We ran r2SCAN+rVV10 on a film of BaS(100) [Fm-3m] on FeGa3(001) [P4_2/mnm] and found that its separation work is 0.961 J m⁻², its shortest film–substrate distance is 2.45 Å and its interface dipole is -1.84 eV.
We ran HSE06 + SOC on AlAsSb (Sb content 87.5%)/AlGaSb (Al content 75%) on a (001) Al0.75Ga0.25Sb substrate and found that its band offset CBM(second layer) − CBM(first layer) is 0.107 eV, its band offset VBM(first layer) − VBM(second layer) is -0.132 eV, its theoretical bandgap of the first layer is 1.44 eV and its theoretical bandgap of the second layer is 1.42 eV.
We ran r2SCAN+rVV10 with HSE06 band edges on an AlAs(110) [F-43m]/Ba2CaWO6(001) [I4/m] heterostructure and found that its band offset VBM(film) − VBM(substrate) is 2.42 eV and its band offset CBM(film) − CBM(substrate) is 0.158 eV.
When Tl(0001) on a Sc2Si2O7(110) (thortveitite type) substrate is calculated with r2SCAN+rVV10 with HSE06 band edges, the barrier height Φ_Bn is 1.54 eV.
We ran r2SCAN+rVV10 on a film of YB12(110) [Fm-3m] on HfSi2(010) [Cmcm], lattice match 4 and found that its separation work is 3.31 J m⁻², its shortest film–substrate distance is 2.24 Å and its ΔΦ (film relative to the substrate) is 1.05 eV.
We ran r2SCAN+rVV10 with HSE06 band edges on Ag(111) on SiO2(100) (rutile structure) and found that its barrier height Φ_Bn is 2.16 eV. In the lab, Ag on SiO2 (amorphous) shows a Schottky barrier for electrons of 4.15 eV (film, zero oxide field, internal photoemission).
We ran r2SCAN+rVV10 on a film of CoAl(100) [Pm-3m] on 4H SiC(10-10) (remark: this method failed a lab check: work of separation) and found that its separation work is 4.27 J m⁻².
When Cd1 Fe2 Tm6 in No. 71 is calculated with r2SCAN, the first-stage gravimetric Al uptake capacity is 3.8 %.